{"compound": "yttrium nickel germanide (YNi4Ge)", "space_group": "P-6m2, #187", "method": "RPBE", "remark": "−0.79 eV on another face", "Ead of N using RPBE [eV]": -0.48}
{"compound": "chromium carbide (Cr5C4)", "space_group": "I4/m, #87", "system": "(001)-oriented surface, slab: large", "method": "RPBE", "Ead of N using RPBE [eV]": -0.16, "Ead of O using RPBE [eV]": 0.15, "RPBE adsorption energy difference E_ads(N) − E_ads(O) [eV]": -0.31}